Sr₃PtGa₁₀O₂₀ (C2/m) by r2SCAN+SOC => magnitude of the valence-band spin splitting 0.00 meV, spin-splitting parameter α of the valence band 0.00 eV Å, energy separation of the spin-split conduction bands 0.00 meV, CB spin-splitting coefficient α 0.00 eV Å
C₇H₁₄N₄OS (P1̄) by r2SCAN+SOC => magnitude of the valence-band spin splitting 0.00 meV, spin-splitting parameter α of the valence band 0.00 eV Å, energy separation of the spin-split conduction bands 0.00 meV, CB spin-splitting coefficient α 0.00 eV Å
silicon (Si) (Cm) by r2SCAN+SOC => magnitude of the valence-band spin splitting 0.00 meV, energy separation of the spin-split conduction bands 0.00 meV
RaZr(AsO₄)₂ (C2/m) by r2SCAN+SOC => magnitude of the valence-band spin splitting 0.00 meV, spin-splitting parameter α of the valence band 0.00 eV Å, energy separation of the spin-split conduction bands 0.00 meV, CB spin-splitting coefficient α 0.00 eV Å
NaPdGaO4 (Imma) by r2SCAN+SOC => magnitude of the valence-band spin splitting 0.00 meV, spin-splitting parameter α of the valence band 0.00 eV Å, energy separation of the spin-split conduction bands 0.00 meV, CB spin-splitting coefficient α 0.00 eV Å
LaCoN₃ (C2/m) by r2SCAN+SOC => magnitude of the valence-band spin splitting 0.00 meV, spin-splitting parameter α of the valence band 0.00 eV Å, energy separation of the spin-split conduction bands 0.00 meV, CB spin-splitting coefficient α 0.00 eV Å
TlScSnF₆ (P3) by r2SCAN+SOC => magnitude of the valence-band spin splitting 4 meV, energy separation of the spin-split conduction bands 150 meV
KAl(CO₃)₂ (R3̄) by r2SCAN+SOC => magnitude of the valence-band spin splitting 0.00 meV, spin-splitting parameter α of the valence band 0.00 eV Å, energy separation of the spin-split conduction bands 0.00 meV, CB spin-splitting coefficient α 0.00 eV Å
C₄H₈K₂N₄NiO₁₀ (P2₁/c) by r2SCAN+SOC => magnitude of the valence-band spin splitting 0.00 meV, spin-splitting parameter α of the valence band 0.00 eV Å, energy separation of the spin-split conduction bands 0.00 meV, CB spin-splitting coefficient α 0.00 eV Å
KAuH (C2/m) by r2SCAN+SOC => magnitude of the valence-band spin splitting 0.00 meV, spin-splitting parameter α of the valence band 0.00 eV Å, energy separation of the spin-split conduction bands 0.00 meV, CB spin-splitting coefficient α 0.00 eV Å
Ba₃Ca₃As₂P₄ (P6̄2m) by r2SCAN+SOC => magnitude of the valence-band spin splitting 0.00 meV, spin-splitting parameter α of the valence band 0.05 eV Å, energy separation of the spin-split conduction bands 0.00 meV
Nb3O7F (Cmmm) by r2SCAN+SOC => magnitude of the valence-band spin splitting 0.00 meV, spin-splitting parameter α of the valence band 0.00 eV Å, energy separation of the spin-split conduction bands 0.00 meV, CB spin-splitting coefficient α 0.00 eV Å